{"compound": "Ca2Ni3CuSi2", "space_group": "P3m1", "system": "neutral Si-on-Cu antisite, 32-atom cell, from the pure elements", "method": "DFT-HSE06", "remark": "doubtful: it includes the strain energy of another functional's geometry", "formation energy [eV]": -0.6}
{"compound": "trigonal Sn₂Ag₅Pd", "space_group": "P3m1, No. 156", "system": "lithium substitutional on silver (Li_Ag) (site 3 of 5), doped with 5% lithium", "method": "HISS", "density of states within about 0.4 eV of the Fermi level [states/eV per atom]": 0.272}
{"compound": "Hf3Ti2S10", "space_group": "C2/m", "system": "sheet, 2 layers", "method": "rVV10", "cleavage energy [J/m2]": 0.4}
{"compound": "orthorhombic Hf₂Cr₄Ge₅", "space_group": "Ibam, No. 72", "system": "neutral chromium-on-hafnium antisite (Cr_Hf), 44-atom host supercell", "method": "DFT-PBEsol", "density of states within about 0.4 eV of the Fermi level [states/eV per atom]": 0.784, "spin polarisation near the Fermi level [%]": 1.59, "net spin moment of the cell [μB]": 5.555, "largest spin moment on one atom [μB]": 2.526}